compound; symmetry; theory; result
sodium neptunium oxide Na2NpO3; C2/m; r2SCAN meta-GGA; "electron m* (∥ a) 11 mₑ; effective mass of electrons along the crystallographic b axis 29 mₑ"
RbBrCl; I4/mmm; r²SCAN+rVV10; "me* in the ab plane 6.3 mₑ; me* along c 0.58 mₑ"
tin selenide Sn2Se3; Pnma; r²SCAN+rVV10; "me* along c 0.31 mₑ; electron m* (∥ a) 0.86 mₑ; effective mass of electrons along the crystallographic b axis 1.0 mₑ"
cesium copper fluoride Cs2CuF6; I4/mmm; r2SCAN meta-GGA; "me* in the ab plane 8.7 mₑ; me* along c 6.7 mₑ"
bismuth oxide BiO2; C2/c; r2SCAN meta-GGA; "electron eff. mass (35° off the (100) normal) 0.53 mₑ; effective mass of electrons along the crystallographic b axis 0.84 mₑ; electron effective mass along a direction 35° from [001] 1.5 mₑ"
potassium erbium thulium telluride K4Er3TmTe8; R-3m; r²SCAN+rVV10; "me* in the ab plane 0.41 mₑ; me* along c 0.75 mₑ"
rubidium calcium cadmium sulfide Rb2CaCd2S4; C2/m; r²SCAN+rVV10; "effective mass of electrons along the crystallographic b axis 0.28 mₑ; electron m* (∥ a) 0.29 mₑ; effective electron mass along c* 0.38 mₑ"
Sr4BiSbO; Cmcm; r²SCAN+rVV10; "electron m* (∥ a) 0.19 mₑ; me* along c 0.19 mₑ; effective mass of electrons along the crystallographic b axis 0.90 mₑ"
K2Ho2PaS6; C2/m; r²SCAN+rVV10; "me* (9° from [10−1]) 1.2 mₑ; effective mass of electrons along the crystallographic b axis 1.4 mₑ; me* (3° from [101]) 1.5 mₑ"
C2H6OS; P21/c; r²SCAN+rVV10; "me* (2° from [101]) 1.1 mₑ; electron mass transverse to that direction 0.89 mₑ"
BaMgSiS4; P21/m; r2SCAN meta-GGA; "electron effective mass along a direction 9° from [001] 1.1 mₑ; effective mass of electrons along the crystallographic b axis 1.2 mₑ; electron eff. mass (9° off the (100) normal) 3.5 mₑ"
Li4Tm3ScSe8; R-3m; r2SCAN meta-GGA; "me* in the ab plane 0.58 mₑ; me* along c 0.83 mₑ"
CuCd2(AsO4)2; P-1; r2SCAN meta-GGA; electron m* (∥ a) 11 mₑ
Mg2Ga2Se2S3; P-3m1; r²SCAN+rVV10; "me* in the ab plane 0.15 mₑ; me* along c 0.43 mₑ"
Ca2MnFeO5; Pnma; r²SCAN+U; "me* along c 0.42 mₑ; electron m* (∥ a) 0.50 mₑ"
cesium lead vanadium oxide CsPbVO4; P21/m; r2SCAN meta-GGA; "electron m* (∥ a) 2.8 mₑ; effective mass of electrons along the crystallographic b axis 3.5 mₑ; effective electron mass along c* 30 mₑ"